Computed values

OFR2 gives InGeP [R3m] a V/N of 22.4 Å³/atom.